Simulation summary

| Compound | System | Method | Smallest bond length d(Zn–S) [Å] | Length of the longest zinc–sulfur bond [Å] | Substrate–adsorbate bond distance d(Zn–Cl) [Å] | Substrate–adsorbate bond distance d(Zn–Hf) [Å] |
|---|---|---|---|---|---|---|
| bare zinc-blende ZnS(110) | surface Zn atom (bonded to 3 S, and to Cl and Hf of the adsorbate; 0.5 Å below the adsorbate-free surface's top heavy atom) beside intact adsorbed HfCl4, coverage 0.82 per nm² | r2SCAN+rVV10 | 2.21 | 2.33 | 2.38 | 3.06 |